telluronevskite (Bi3TeSe2) [P-3m1, #164] by r²SCAN+rVV10 -> average phonon wavenumber 90 cm⁻¹, first-moment Debye temperature 173 K, largest phonon DOS gap 0 cm⁻¹, zero-point vibrational energy (ZPVE) 16.7 meV per atom, c_v at 298 K 0.161 kJ/(kg K)
Zr2Ni2Sn [P4_2/mnm, #136] by DFT (r2SCAN) -> average phonon frequency of the Zr atoms 154 cm⁻¹, average phonon frequency of the Ni atoms 168 cm⁻¹, average phonon frequency of the Sn atoms 127 cm⁻¹
rhombohedral LaOF [R-3m] by DFT (r2SCAN) -> average phonon frequency of the La atoms 145 cm⁻¹, average phonon frequency of the O atoms 363 cm⁻¹, average phonon frequency of the F atoms 250 cm⁻¹
La2Se3 [P2_1/m, #11] by r²SCAN+rVV10 -> average phonon frequency of the La atoms 108 cm⁻¹, average phonon frequency of the Se atoms 128 cm⁻¹
ZnInON [Pmc2_1, #26] by DFT (r2SCAN) -> average phonon wavenumber 317 cm⁻¹, first-moment Debye temperature 609 K, largest phonon DOS gap 73 cm⁻¹, zero-point vibrational energy (ZPVE) 59.0 meV per atom, c_v at 298 K 0.378 kJ/(kg K)
C8H12S2 [Cmce] by r²SCAN+rVV10 -> average phonon frequency of the C atoms 784 cm⁻¹, average phonon frequency of the H atoms 1660 cm⁻¹, average phonon frequency of the S atoms 270 cm⁻¹
Nd3NiGaS7 [P6_3, #173] by DFT (r2SCAN) -> average phonon frequency of the Nd atoms 107 cm⁻¹, average phonon frequency of the Ni atoms 144 cm⁻¹, average phonon frequency of the Ga atoms 188 cm⁻¹, average phonon frequency of the S atoms 238 cm⁻¹
YCuO3 [Pbcm, #57] by DFT (r2SCAN) -> average phonon frequency of the Y atoms 177 cm⁻¹, average phonon frequency of the Cu atoms 287 cm⁻¹, average phonon frequency of the O atoms 444 cm⁻¹